Computed values

Task: estimate the HSE06 hybrid DFT result for the (010) surface of CaAl2O4 in P21/m (ending in CaAl2O4 over CaAl2O4, from the bulk band edges).
Answer: electron affinity -0.58 eV